- YCuSb2 [P4/nmm], (102) surface: r2SCAN meta-GGA WF 4.1 eV
- GaHfPd$_2$ [P6$_3$/mmc, hexagonal], (10$\bar{1}$3)-oriented surface: r2SCAN meta-GGA WF 4.2 eV
- InAcCa [P6$_3$/mmc, hexagonal], (11$\bar{2}$0)-oriented surface: DFT (PBEsol) WF 3.2 eV
- Al$_4$U [Imma, orthorhombic], (011)-oriented surface: r2SCAN meta-GGA WF 4.3 eV
- Co$_5$Fe$_2$Ge [Pbam, orthorhombic], (201)-oriented surface: r2SCAN meta-GGA WF 4.8 eV
- Ga$_2$RhFe$_4$ [R$\bar{3}$m, rhombohedral], (01$\bar{1}$5)-oriented surface: r2SCAN meta-GGA WF 3.9 eV
- AlNbTi$_2$B$_8$ [P6/mmm, hexagonal], (0001)-oriented surface: r2SCAN meta-GGA WF 4.8 eV
- BiAuPd$_2$ [Fm$\bar{3}$m, cubic], (210)-oriented surface: r2SCAN+rVV10 WF 4.6 eV
- HfSc$_2$N$_2$ [R$\bar{3}$m, rhombohedral], (0001)-oriented surface: r2SCAN meta-GGA WF 3.8 eV
- NiB [Cmcm, orthorhombic], (130)-oriented surface, treated as non-magnetic: r2SCAN+rVV10 WF 5.4 eV
- Zr$_2$ScSb [P4$_2$/mmc, tetragonal], (201)-oriented surface: DFT (PBEsol) WF 3.7 eV
- Hf$_2$S$_3$ [C2/m, monoclinic], (10$\bar{1}$)-oriented surface: r2SCAN meta-GGA WF 3.9 eV
- Ir$_2$CrV [P4/mmm, tetragonal], (101)-oriented surface: r2SCAN meta-GGA WF 4.3 eV
- MnCo$_2$Ge [P4/mmm, tetragonal], (111)-oriented surface: r2SCAN meta-GGA WF 4.4 eV
- Ru$_6$Ta$_5$Li [Immm, orthorhombic], (012)-oriented surface: r2SCAN meta-GGA WF 3.9 eV
- rock-salt LaSe, (100)-oriented surface: r2SCAN meta-GGA WF 2.4 eV
- MnTi$_3$B$_4$ [Pmmm, orthorhombic], (112)-oriented surface: r2SCAN meta-GGA WF 3.9 eV
- Hf$_7$N [R$\bar{3}$, rhombohedral], (3$\bar{2}$$\bar{1}$2)-oriented surface: r2SCAN meta-GGA WF 3.8 eV
- MnFeGa [P63/mmc], (10-12) surface: r2SCAN meta-GGA WF 4.3 eV
- MoNb$_2$Hf [Immm, orthorhombic], (112)-oriented surface: r2SCAN meta-GGA WF 4.5 eV
- Ti$_9$C$_2$O$_4$ [P$\bar{3}$c1, trigonal], (01$\bar{1}$1)-oriented surface: r2SCAN meta-GGA WF 3.0 eV
- Pd$_3$Mn$_2$ [I4/mmm, tetragonal], (110)-oriented surface: r2SCAN meta-GGA WF 4.4 eV
- Sc$_5$As$_4$S [Immm, orthorhombic], (105)-oriented surface: r2SCAN meta-GGA WF 3.8 eV
- Co2Ga3 [P-3m1], (10-10) surface: r2SCAN meta-GGA WF 4.3 eV